According to transition-state theory on optB88-vdW//r2SCAN+rVV10 (no better than guessing on published processes), the initial uptake of Si3H8 with no inhibitor on bare Si0.5Ge0.5(100), with buckled dimers (p(2×2)) versus amorphous SiO2 with 4.1 OH per nm² (P_prec = 10 Pa) (remark: r2SCAN+rVV10 missed its lab check on sticking probabilities; first steps on ideal surfaces, not a film's selectivity; one patch of a glass that a learned potential made; the limits are for a further step that takes 1 s or no time; the slab has a lower form; this approach missed its lab check on selectivity) has a lower bound of the base-10 logarithm of the relative uptake rate on bare SiGe versus SiO₂ at 500 °C of 5.8, a lower bound of the base-10 logarithm of the relative uptake rate on bare SiGe versus SiO₂ at 600 °C of 3.8, an upper limit of log10(uptake rate on bare SiGe / uptake rate on SiO₂) at 500 °C of 7.0 and an upper limit of log10(uptake rate on bare SiGe / uptake rate on SiO₂) at 600 °C of 6.2.